{"compound": "ordered MgSi₀.₅Ge₀.₅O₃", "space_group": "P1, triclinic", "system": "uniaxial strain ∥ [001]: -1.5%", "method": "PBEsol", "remark": "doubtful: it relaxed to a cell whose proportions differ from the given one's by over 8%", "effective mass of electrons [mₑ]": 0.38}
{"compound": "C₁₂H₁₄N₄O₆Zn", "space_group": "P-1, triclinic", "method": "DD-r2SCANH", "computed Eg^dir [eV]": 6.081}
{"compound": "Ag₅ScMg₄", "space_group": "P4/mmm, tetragonal", "method": "PET-OMat-S (machine-learned potential)", "minimum optical phonon frequency ω_min at the Γ point (imaginary modes negative) [cm^-1]": 47.39}
{"compound": "SnK₂As₂", "space_group": "Ibam, orthorhombic", "system": "uniaxial strain ∥ [010]: -1.6%", "method": "r2SCAN", "remark": "doubtful", "effective mass of electrons [mₑ]": 0.19}
{"compound": "Pb₂Si₃O₈", "space_group": "C2/m, monoclinic", "method": "r2SCAN", "remark": "doubtful: it relaxed to a cell whose proportions differ from the given one's by over 8%", "volume per atom [Å³/atom]": 12.8}
{"compound": "PbHg₂SiP₄", "space_group": "I-4, tetragonal", "method": "PBEsol", "bulk modulus K [GPa]": 68}
{"compound": "Zn2AuGaSe4", "space_group": "I-42m", "method": "r2SCAN", "computed Eg^dir [eV]": 0.742}
{"compound": "VMo3", "space_group": "Fm-3m", "system": "at 5 GPa", "method": "vdW-DF2", "C44 [GPa]": 79.83, "Poisson's ratio (Hill)": 0.319, "polycrystalline P-wave velocity [km s⁻¹]": 6.381, "aggregate shear-wave velocity VS [km s⁻¹]": 3.293, "ΘD (elastic) [K]": 437.9}
{"compound": "MnAuS₂", "space_group": "P2/c, monoclinic", "method": "LDA", "remark": "doubtful: it includes the strain energy of another functional's geometry", "formation energy from the elements [eV/atom]": -0.45}
{"compound": "ordered Sn₀.₇₅Si₀.₂₅O₂", "space_group": "I-42m, tetragonal", "method": "vdW-DF", "formation energy from the elements [eV/atom]": -1.71}
{"compound": "SnSc₂S₄", "space_group": "Cmcm, orthorhombic", "method": "r2SCAN", "volume per atom [Å³/atom]": 21.5}
{"compound": "Bi₂MgO₆", "space_group": "P-31m, trigonal", "method": "r2SCAN", "remark": "doubtful", "orientationally averaged effective hole mass (harmonic average) [mₑ]": 4.057}